Simulation summary

[MACE-MPA-0 (machine-learned potential)] Zn3CuRh4 [I4/mmm], neutral point defect Va_Cu, 32-atom cell, from the pure elements: energy of formation = 1.51 eV
[r2SCAN] Co2LaBP [I4mm], neutral point defect Va_P, 25-atom cell: average outward displacement of the defect's nearest neighbors = 0.004 Å, maximum atomic displacement in the host lattice = 0.066 Å
[LDA] 1T-zirconium ditelluride [P-3m1]: N(E) within ~0.4 eV of E_F = 0.347 states/eV per atom
[PBEsol] ordered Ta0.5Nb1.5O5 [Pm]: average volume per atom = 17.3 Å3/atom